DFT results

According to PBEsol, the (010) ordered Mg0.25Cd0.75S surface (space group P21/m, #11) (9.5 Å film) has a mean distance to the nearest neighbour of 2.577 Å, a distance between the film's outermost nuclei of 7.675 Å and a shortest distance between two atoms of 2.426 Å.
At the r2SCAN level, the point defect Cu_Ag^0 in L12-ordered Cu3Ag (32-atom cell, Ag-rich) shows a formation energy of -0.38 eV.
According to GFN1-xTB (tight binding), the point defect v_Ge^0 (next to 4 Ge) in ordered Si0.375Ge0.625 (space group P-42m, #111) (under -1% of biaxial strain in the (001) plane, 32-atom cell) has a theoretical gap between filled and empty levels of 0.000 eV.
At the PBE level, Mn3Co3AsP2 (space group P-62m, #189) shows a net magnetic moment of 1.03 μB/atom.
According to PBEsol, the point defect In_Ta (site 1 of 4) in TaSiC2 (space group P3m1, #156) (1 in 12) has a lattice constant a of 3.205 Å, a lattice constant c of 21.94 Å, a mean distance from the doped site to its 4 nearest neighbours of 2.213 Å and a change in volume per atom of 0.536 %.
According to r2SCAN, IrCu3Al8 (space group C222) has a density of states within about 0.4 eV of the Fermi level of 0.345 states/eV per atom.
According to PBE, Cl substituting for S (next to 3 W) in WMoS4 (space group P-6m2) (1 in 16) (remark: doubtful: it includes the strain energy of another functional's geometry) has a substitution energy of 1.62 eV.
According to PBEsol, Ti substituting for In in ScInN2 (space group R-3m) (under +1.6% of biaxial strain in the (0001) plane ({111} on the underlying cubic axes), 1 in 7) (remark: doubtful) has a net spin moment of the cell of 0.380 μB and a largest spin moment on one atom of 0.169 μB.